| Compound | Space group | System | Method | Remark | Result | measured |
|---|---|---|---|---|---|---|
| cubic Hf3N4Zr | #221 | - | WC | - | density of states N(E) averaged over approximately E_F ± 0.4 eV 0.291 states/eV per atom | - |
| cubic NZr | - | (0 0 1) face, film thickness 20.4 Å | WC | doubtful: it includes the strain energy of another functional's geometry | E_surf 1.7 J m⁻² | - |
| HfGeO4 | I41/a | (001) surface, 10.4 Å film | LDA | - | calculated min. direct gap 3.861 eV | - |
| Sr2CaF6 | P-3m1 | (11-20) surface, 5.9 Å film | LDA | - | mean distance to the closest neighbouring atom 2.318 angstrom; film thickness measured between the outermost atomic centers 3.957 angstrom; minimum nearest-neighbour distance 2.213 angstrom | - |
| rhombohedral N4NbTi3 | #166 | - | PET-OMat-S (machine-learned potential) | - | E_f -1.6 eV per atom | - |
| rhombohedral HfTa | #166 | (11-20) face, film thickness 6.1 Å | PBEsol | - | density of states N(E) averaged over approximately E_F ± 0.2 eV 1.248 states/eV per atom | - |
| orthorhombic CoGe2RuV2 | #31 | (1 0 0) face, film thickness 5.7 Å | PBEsol | - | calculated VBM–CBM gap 0.0 eV | - |
| α-Si3N4 | P31c | O substituting for N (site 4 of 4), 1 in 16 | PBEsol | - | lattice parameter a 7.801 angstrom; cell length c 5.636 angstrom; mean dopant-site bond length (CN = 3) 1.804 angstrom; relative change in mean atomic volume 0.713 % | - |
| rhombohedral As2Ga6InSb5 | #160 | neutral Sb-on-As antisite (Sb(As)) (next to 1 Ga and 3 In), 42-atom cell, chemical potentials of the pure elements | PET-MAD-S 1.6 (machine-learned potential) | - | formation energy E_f 0.5 eV | - |
| monoclinic AlB4SiTa6 | #12 | - | PET-MAD-S 1.6 (machine-learned potential) | - | atomic volume 14 Å^3/atom | - |
| LiGaO2 | P41212 | (001) surface, 6.4 Å film | HSE06@PBE | - | calculated VBM–CBM gap 4.4 eV | bulk LiGaO2 (Pna21): band gap = 5.2 eV |
| trigonal AsGa3NP | #156 | - | SevenNet-l3i5 (machine-learned potential) | - | K_0 81 GPa | - |
| monoclinic Li2MnO3 | - | Cd replacing Li (Cd(Li)) (site 2 of 3), 1 out of 12 | LDA | - | lattice parameter a 4.892 angstrom; length of lattice vector b 8.468 angstrom; cell length c 5.069 angstrom; mean dopant-site bond length (CN = 6) 2.172 angstrom; relative change in mean atomic volume 5.501 % | - |
| monoclinic Sb2SeSn2Te4 | #8 | - | PET-MAD-S 1.6 (machine-learned potential) | - | E_f -0.2 eV per atom | - |
| Zn7Ag | P-6m2 | - | PET-OMAD-S (machine-learned potential) | - | atomic volume 14 Å^3/atom | - |
| Sb2Se3 | - | 2D sheet | PBE | - | lattice parameter a 4.062 angstrom; length of lattice vector b 7.041 angstrom; mean distance to the closest neighbouring atom 2.853 angstrom; thickness between the outermost atoms 6.899 angstrom; mean Se–neighbor distance (3 nearest neighbors) 2.881 angstrom | - |